Crystal	Symmetry	Case	Theory	Remark	Result
Co3Ru3Ta2	P-4m2	iron atom occupying a cobalt lattice site (FeCo) (next to 4 Co, 4 Ru and 4 Ta), 1 of 12 replaced	r²SCAN	-	density of states within about 0.4 eV of the Fermi level 0.836 states/eV per atom; spin polarisation near the Fermi level -39.26 %; net spin moment of the cell 19.42 μB; largest spin moment on one atom 2.701 μB
beta′-Mg9Si5	-	ruthenium atom occupying a silicon lattice site (RuSi) (site 1 of 3), 1 of 10 replaced	HSE06	-	density of states within about 0.4 eV of the Fermi level 0.224 states/eV per atom
Se5TaTe3W3	Pm	-	r2SCAN+rVV10	-	density of states within about 0.4 eV of the Fermi level 0.273 states/eV per atom
Hf2N3Ti	P2_1/m	-	HSE06	-	density of states within about 0.4 eV of the Fermi level 0.297 states/eV per atom
Co4Ni8Pt	C2/m	-	PBEsol	-	density of states within about 0.4 eV of the Fermi level 1.270 states/eV per atom; spin polarisation near the Fermi level -63.40 %; largest spin moment on one atom 1.752 μB
Cu3Au-type Pt3Sn	-	beryllium atom occupying a platinum lattice site (BePt), with 4.17% beryllium	HSE03	-	density of states within about 0.4 eV of the Fermi level 0.236 states/eV per atom
CGe5Si6	Pm	neutral interstitial carbon (C_i), periodic cell with 24 atoms	r²SCAN	doubtful: the average over energy may be far from the value at the Fermi level itself, and can even change the other way	density of states within about 0.4 eV of the Fermi level 0.085 states/eV per atom
hollandite-type Cr4KO8	-	iron atom occupying a chromium lattice site (FeCr), with 25% iron	r2SCAN+rVV10	-	density of states within about 0.4 eV of the Fermi level 0.246 states/eV per atom; spin polarisation near the Fermi level 66.87 %; net spin moment of the cell 9.002 μB; largest spin moment on one atom 2.148 μB
BiLaO6Ru2	Imm2	-	r²SCAN	-	density of states within about 0.4 eV of the Fermi level 0.467 states/eV per atom; spin polarisation near the Fermi level -76.33 %; largest spin moment on one atom 0.674 μB
S2Ta	R-3m	-	HSE06	-	density of states within about 0.4 eV of the Fermi level 0.364 states/eV per atom
LaP2Pt2Sr	P6_3/mmc	neutral interstitial platinum (Pt_i), periodic cell with 48 atoms	PBEsol	-	density of states within about 0.4 eV of the Fermi level 0.352 states/eV per atom
PPd3Sr	C2/m	neutral palladium-on-strontium antisite defect (PdSr), periodic cell with 30 atoms	HSE06	-	density of states within about 0.4 eV of the Fermi level 0.369 states/eV per atom
Sn2GeTe2Se2	C2/m	-	HSE06	-	density of states within about 0.4 eV of the Fermi level 0.310 states/eV per atom; energy of mixing from Sn2GeTe4 and Sn2GeSe4 in the C2/m structure 22.54 meV/atom
HfRhAs	Pnma	neutral As vacancy, 24-atom cell	HSE06	-	density of states within about 0.4 eV of the Fermi level 0.269 states/eV per atom
gamma-N3Nb4	I4/mmm	cerium atom occupying a niobium lattice site (CeNb) (4-fold site), with 5% cerium	HSE06	-	density of states within about 0.4 eV of the Fermi level 0.349 states/eV per atom
Ir2MoTa	P4/mmm	neutral vacancy on the tantalum sublattice (VTa), periodic cell with 32 atoms	r²SCAN	-	density of states within about 0.4 eV of the Fermi level 0.824 states/eV per atom